1. TiN(100) (clean surface), Cl atom (bonded to Ti of the surface) of the adsorbed product of the step ZrCl4 → ZrCl3* + Cl*, coverage 0.86 per nm²: r²SCAN+rVV10 (remark: the product may have lower forms) r(Cl_ads–Ti_surf) 2.35 angstrom, height h above the top non-H atom of the adsorbate-free slab 2.4 angstrom
2. pristine Pt(111), Cl atom (in Cl2Ti; bonded to Ti; one of 2 alike) of the adsorbed product of the step TiCl3* → TiCl2* + Cl* (earlier: TiCl4 dissociates at its bond to Cl), coverage 0.94 per nm²: r²SCAN+rVV10 (remark: the program warned about the relaxation's electronic state; the product may have lower forms) bonded Cl–Ti distance 2.22 angstrom, height h above the top non-H atom of the adsorbate-free slab 3.2 angstrom